Zn3Lu4Ga (P4/mmm) | PET-OMAD-S (machine-learned potential) | softest optical mode frequency at q = 0 (negative if unstable) 51.27 cm⁻¹
Ca2LuAu7P3 (I-4m2) | r2SCAN | softest optical mode frequency at q = 0 (negative if unstable) -48.44 cm⁻¹
LiPO2 (P21/m) | MACE-MPA-0+D3(BJ) (machine-learned potential) | softest optical mode frequency at q = 0 (negative if unstable) 90.11 cm⁻¹
Mn2Fe5Pd (Imm2) | MACE-MPA-0 (machine-learned potential) (remark: not the ground state) | softest optical mode frequency at q = 0 (negative if unstable) 68.95 cm⁻¹
SrNbPSe2 (P4/mmm) | SevenNet-l3i5 (machine-learned potential) | softest optical mode frequency at q = 0 (negative if unstable) -78.76 cm⁻¹
Zr2CoGe (P21/m) | PET-OMat-S (machine-learned potential) | softest optical mode frequency at q = 0 (negative if unstable) 92.69 cm⁻¹
FeRhPt4 (Amm2) | PET-OMat-S (machine-learned potential) | softest optical mode frequency at q = 0 (negative if unstable) 77.77 cm⁻¹
Mg2WO5 (Cmcm) | PET-OMat-S (machine-learned potential) | softest optical mode frequency at q = 0 (negative if unstable) 65.30 cm⁻¹